Computed values

Crystal; Case; Theory; Remark; Result
monoclinic ZrO2 (P21/c) alloyed with Sr and Ta at 6.25% and 12.5% of the metal sites, respectively; fully relaxed Zr26Ta4Sr2O64 supercell, one special quasi-random structure; r2SCAN+rVV10; -; "⟨Z*⟩ of Ta 6.19 e; ⟨Z*⟩ of Zr 5.33 e; ⟨Z*⟩ of Sr 2.63 e; ⟨Z*⟩ of O -2.64 e"
tetragonal P42/nmc Hf0.5Zr0.5O2 with Ca and Ta substituting 6.25% and 12.5% of the cations, respectively; fully relaxed Hf13Zr13Ta4Ca2O64 supercell, one special quasi-random structure; r2SCAN+rVV10; the tetragonal cell is distorted, and is tetragonal only on average; "⟨Z*⟩ of Ta 6.25 e; ⟨Z*⟩ of Hf 5.27 e; ⟨Z*⟩ of Zr 5.37 e; ⟨Z*⟩ of Ca 2.54 e; ⟨Z*⟩ of O -2.63 e"